With r²SCAN-L, we obtain for CdMgS2 (space group Pmn21) (-2.4% uniaxial strain along [001]) a volume per atom of 24 Å³ per atom.
With r²SCAN+SOC, we obtain for intermetallic ZrTi2ZnIn2 (space group I4/mmm) a D(E) averaged from about 0.4 eV below to about 0.4 eV above EF of 0.803 states/eV per atom.